Computed values

Compound & Space group & System & Functional & Remark & Result \\
\hline
hexagonal TaB2 & P6/mmm, no. 191 & vacancy-mediated migration of Au, substituting for Ta, as a complex with a vacant Ta site & optB86b-vdW on r2SCAN geometries & not checked against measurements; activation energies built on it missed their lab check & in-plane migration barrier, (001) plane 5.61 eV; upper bound on the barrier to 3D long-range migration, Em 7.84 eV; E_saddle,max (solute hops) − E_min (solute–vacancy pair) 5.61 eV \\
CdTe & - & diffusion of Te-site P via Te vacancies, path: the lowest for long-range travel, charge +1 & r2SCAN & not checked against measurements & migration barrier 1.77 eV; pressure derivative of the migration barrier, dE_m/dP -27.5 Å³; lowest slope of migration energy vs. tensile biaxial strain in the (001) plane among hop orientations -34 meV/%; dE_m/dε for in-plane biaxial strain, (001) plane (ε > 0 in tension, max. over orientations) 180 meV/%; smallest signed change in migration barrier per unit tensile strain over all orientations, uniaxial stress along [110] -20 meV/%; max. dE_m/dε over orientations (uniaxial stress ∥ [110], tensile ε > 0) 96 meV/% \\